First-principles data

formula	space group	theory	V/N [Å³/atom]
half-Heusler LiGaSn	F-43m	r2SCAN+rVV10	20.8